otherwise clean Si(001)-2×1 with in-plane strain ε∥ = −1.5%, reaction SiH2* → SiH* + H* (decomposition of an adsorbed fragment; the group's H moves to a surface Si atom that is bonded to its site) bridging neighbouring atoms of two dimers in one row (Si and Si), cell cross-section 2.29 nm² parallel to the surface | r²SCAN+rVV10 | zero-point correction to the activation barrier -0.09 eV
α-cristobalite SiO2(101) with 4.9 Si-CH3 per nm², etch step (*O)3Si(CH3) + HF(g) → (*O)3SiF + CH4(g) (HF replacing CH3), simulation cell with a 1.63 nm² cross-section parallel to the surface | r²SCAN+rVV10 | zero-point correction to the activation barrier (from the adsorbed state) -0.08 eV | zero-point correction to the transition-state energy (relative to the separated reactants) -0.01 eV | zero-point correction to the adsorption energy before reaction 0.08 eV | zero-point correction to the reaction energy (from the separated reactants to the separated products) 0.04 eV